Tersoff (force field) gives rhombohedral GeSi4 in R3m (+0.75% isotropic strain within the (0001) plane) a volume of 20.7 Å³/atom. r2SCAN gives trigonal PtSnSe4 in P-3m1 (-1.5% (0001) biaxial strain, out-of-plane dimension fixed) a density of states within about 0.2 eV of the Fermi level of 0.097 states/eV per atom. r2SCAN predicts that monoclinic NiPt3GeSi3 in Pm (+1% uniaxial strain parallel to [001]) has a lattice constant a of 5.506 Å, a lattice constant b of 3.542 Å, a lattice constant c of 6.032 Å, a density of 11.30 g/cm³, a mean distance to the nearest neighbour of 2.403 Å and a shortest distance from Ge to its first shell of neighbours of 2.432 Å. SevenNet-l3i5 (machine-learned potential) predicts that SbTaBi2F2 in P-6m2 (remark: doubtful: it includes the strain energy of another functional's geometry) has an energy of formation of -0.65 eV/atom. rVV10 predicts that trigonal Sc2Ge2Se2S3 in P3m1 (+1% (0001) biaxial strain, out-of-plane dimension fixed) has a mean distance to the nearest neighbour of 2.691 Å, a shortest distance from Ge to its first shell of neighbours of 2.754 Å and a longest distance from Ge to its first shell of neighbours of 2.849 Å. GFN1-xTB (tight binding) gives trigonal SnSi4C5 in P3m1 a volume of 11.7 Å³/atom. PET-OMat-S (machine-learned potential) predicts that tetragonal RuNi in P4/mmm (remark: without LO-TO splitting) has a top optical phonon of 231 cm-1. r2SCAN gives tetragonal CuAl in P4/nmm a density of states within about 0.2 eV of the Fermi level of 0.345 states/eV per atom and a mean Fermi velocity of 9.099 10⁵ m/s. PBE gives ReMoSSe3 in P3m1 a net moment of 0.08 μB/atom. PBE gives GeBiSbTe4 in I-4m2 a volume of 33.5 Å³/atom. PBEsol predicts that tetragonal TaLaCd2N4 in I-4m2 has a density of 8.938 g/cm³, a mean distance to the nearest neighbour of 2.204 Å, a lattice constant a of 4.525 Å, a lattice constant c of 10.90 Å and a mean distance from the Cd site to its first shell of neighbours of 2.410 Å. PBE+D3 predicts that rhombohedral BiCuS3 in R-3c (at a pressure of 6 GPa) has a theoretical band gap of 0.00 eV.